Formula; Space group; System; Functional; Remark; Result
Zr2B; R3m, #160; -; DFT (PBEsol); -; DOS within ~0.4 eV of EF 0.822 states/eV per atom
Sn3Te2S2; P-1, #2; Sb_Te, substituted fraction x = 1/10; rev-vdW-DF2; -; DOS within ~0.4 eV of EF 0.371 states/eV per atom
Ru4Cu3O12; Im-3, #204; S_O, substituted fraction x = 1/24; r2SCAN+D3(BJ)-ATM; -; DOS within ~0.4 eV of EF 0.657 states/eV per atom
Sc6Sn2N; Fm-3m; -; r2SCAN-L; -; DOS within ~0.4 eV of EF 1.085 states/eV per atom
Y2RuAgC; P4/mmm, #123; -; r2SCAN+SOC; -; DOS within ~0.4 eV of EF 0.437 states/eV per atom
Nb5MoC3N3; P3m1, #156; -; mBEEF; -; DOS within ~0.4 eV of EF 0.367 states/eV per atom
La2IrGe3; P6/mmm; K substituting for La (next to 12 Ge), 1 in 8; DFT (PBEsol); -; DOS within ~0.4 eV of EF 0.460 states/eV per atom
PtPdNi2SiGe3; Pm; -; r2SCAN meta-GGA; -; "DOS within ~0.4 eV of EF 0.303 states/eV per atom; ΔH_mix relative to PtPdNi2Ge4 (Pm) and PtPdNi2Si4 (Pm) 6.672 meV per atom"
CrV2WN4; P-6m2; -; DFT-LDA; -; DOS within ~0.4 eV of EF 0.512 states/eV per atom
ScZrSi; P31m; Al substituting for Si (next to 6 Sc and 3 Zr), 1 in 18; r2SCAN+SOC; -; DOS within ~0.4 eV of EF 0.988 states/eV per atom
CaYPt2; Fm-3m, #225; Al_Pt, substituted fraction x = 1/16; DFT-LDA; -; DOS within ~0.4 eV of EF 0.475 states/eV per atom
LaHf2Zn9; R-3m; -; HSE06 hybrid DFT; -; DOS within ~0.4 eV of EF 0.544 states/eV per atom
HfNb2B4; Immm, #71; neutral V_B (3-fold site), 35-atom simulation cell; HISS; -; DOS within ~0.4 eV of EF 0.177 states/eV per atom
Sc7Si2Te2; Imm2; -; r2SCAN meta-GGA; -; DOS within ~0.4 eV of EF 0.887 states/eV per atom
Ag7In; Fm-3m, #225; Mg_In, substituted fraction x = 1/4; r2SCAN meta-GGA; -; DOS within ~0.4 eV of EF 0.252 states/eV per atom
CuAu-I-type PtMn; -; W_Pt, substituted fraction x = 1/16; HSE06 hybrid DFT; doubtful: the run may have ended in a false, metastable or unconverged electronic or spin state; "DOS within ~0.4 eV of EF 0.338 states/eV per atom; max. atomic spin moment ms 4.231 μB"